[DFT (r2SCAN)] Nb3NiC [Cmcm]: volume = 14 Å³/atom
[DFT (r2SCAN)] Hf2PdP2 [P63/mmc]: volume = 17 Å³/atom